{"formula": "SrCa2Cu2ZnSi3(101) slab", "sg": "Cmcm", "xc": "LDA", "work function Φ [eV]": 3.7}
{"formula": "Hf3TaWSi3N", "sg": "P6322", "case": "(11-22) surface", "xc": "r²SCAN", "work function Φ [eV]": 4.0}
{"formula": "KPt2Sn(001) slab", "sg": "Pmmn", "xc": "r²SCAN", "work function Φ [eV]": 2.4}
{"formula": "La3Ru4Ge4(001) slab", "sg": "I4/mmm", "xc": "r²SCAN", "work function Φ [eV]": 2.0}
{"formula": "LaCo2Al9(11-20) slab", "sg": "P6/mmm", "case": "NM calculation", "xc": "GGA-PBEsol", "work function Φ [eV]": 4.2}
{"formula": "Ni2PtGa3(110) slab", "sg": "P212121", "case": "NM calculation", "xc": "r²SCAN", "work function Φ [eV]": 4.8}
{"formula": "Y5Cu2O4(OH)2Se2S2(0001) slab", "sg": "R-3m", "xc": "r²SCAN+D4", "work function Φ [eV]": 1.6}
{"formula": "LaCo2Si2(110) slab", "sg": "P21/c", "case": "NM calculation", "xc": "r²SCAN", "work function Φ [eV]": 3.0}
{"formula": "IrCd4(110) slab", "sg": "Im-3m", "xc": "r²SCAN", "work function Φ [eV]": 3.8}
{"formula": "ScNbCoAl3(21-30) slab", "sg": "P63mc", "xc": "r²SCAN", "work function Φ [eV]": 4.0}
{"formula": "HfTi2Al(110) slab", "sg": "Cmcm", "xc": "r²SCAN", "work function Φ [eV]": 3.6}
{"formula": "Zr3O2(0001) slab", "sg": "R-3c", "xc": "r²SCAN", "work function Φ [eV]": 4.1}